Simulation summary

Crystal & Symmetry & System & Theory & Remark & Formation energy [eV per atom] & experiment \\
\hline
CuZnO2 & P4mm & - & rVV10 & - & -0.9 & - \\
Cd2SSe & P4/nmm & - & PET-OMat-S (machine-learned potential) & doubtful: it includes the strain energy of another functional's geometry & -0.5 & - \\
CaVSi & No. 129 & - & DFT-r2SCAN & doubtful: it includes the strain energy of another functional's geometry & -0.4 & - \\
LaYSe3 & P3m1 & - & MACE-MPA-0 (machine-learned potential) & - & -1.9 & - \\
CoPt2Ni3Si6 & P4mm & - & DFT-PBEsol & - & -0.6 & - \\
NaMo2O4 & No. 141 & - & DFT-PBE & doubtful: it includes the strain energy of another functional's geometry & -1.5 & - \\
Ba2SnTiO6 & Pmm2 & - & DFT-PBE & - & -2.6 & - \\
CdCr2S4 thiospinel & - & ferromagnetic order & LAK & doubtful: it includes the strain energy of another functional's geometry & -1.0 & - \\
PbGeSi2O8 & No. 5 & - & SevenNet-0 (machine-learned potential) & - & -1.9 & - \\
ScTaP2 & P63/mmc & - & PET-MAD-S 1.6 (machine-learned potential) & - & -1.2 & - \\
W2CSi & No. 166 & - & DFT (LDA) & - & 0.0 & - \\
Cs3SbAsCl9 & No. 156 & - & PBE+D3(BJ) & - & -1.7 & - \\
Ta3Ti2C5 & I4/mmm & - & DFT-PBEsol & - & -0.8 & - \\
Ti4Pt3NiSi8 & Pm & - & BLYP & doubtful: it includes the strain energy of another functional's geometry & -0.3 & - \\
TlBiS2 & No. 187 & - & PET-OMAD-S (machine-learned potential) & - & -0.1 & - \\
W3TaSe5Te3 & No. 6 & - & PET-MAD-S 1.6 (machine-learned potential) & doubtful: it includes the strain energy of another functional's geometry & -0.5 & - \\
Rb2Bi2Mn2O7 & No. 164 & - & PBE+U & - & -1.7 & - \\
In2PAs & Cm & - & DFT-r2SCAN & doubtful: it includes the strain energy of another functional's geometry & -0.4 & - \\
PdCoSi2 & P21/m & - & optB88-vdW & doubtful: it includes the strain energy of another functional's geometry & -0.5 & - \\
Ba2RuTaO6 & No. 225 & - & DFT-PBEsol & - & -2.6 & - \\
HfTi3Ge2Si6 & P2 & - & MACE-MPA-0 (machine-learned potential) & - & -0.5 & - \\
WMo2VTeO7 & No. 8 & - & r2SCAN+rVV10 & doubtful: it includes the strain energy of another functional's geometry & -1.9 & - \\
cubic Laves phase LaAl2 & - & - & DFT-PBEsol & - & -0.5 & formation enthalpy -150.7 kJ/mol, or -0.5206 eV/atom \\
AgCu4NiSn2 & R3m & - & DFT-PBE & doubtful: it includes the strain energy of another functional's geometry & 0.1 & - \\